Calculated properties

We ran PBEsol on randomly placed Al atoms on Rh sites in RhAl (Pm-3m) (2.8 per 100 lattice sites, or 6% of the Rh sites) and found that its minimum Rh–Rh nearest-neighbor distance is 2.94 angstrom, its d$_{min}$(Rh–Al) is 2.51 angstrom and its minimum Al–Al nearest-neighbor distance is 2.61 angstrom.